Computed values

r2SCAN+rVV10 with HSE06 band edges predicts that a Se_Cd center in ZnCd2Se3 (Imm2, orthorhombic) has a number of unpaired electrons in the +2 charge state of 0.00, a number of unpaired electrons in the +1 charge state of 1, a number of unpaired electrons in the 0 charge state of 0.00 and a number of unpaired electrons in the -2 charge state of 0.00.

r2SCAN predicts that a (100)-oriented γ-CuTi surface (CuTi-terminated, with CuTi beneath) has an E_vac − EF of 3.54 eV.

r2SCAN gives a (112)-oriented InNi2Zr2Sb surface (I-42d, tetragonal) (InSb-terminated, with 2 Ni beneath, from the bulk band edges) an ionisation energy of 4.79 eV.

r2SCAN+rVV10 predicts that a (100)-oriented InTeI surface (P21/c, monoclinic) (I-terminated, with Te beneath) has a surface energy per unit area of 0.11 J/m².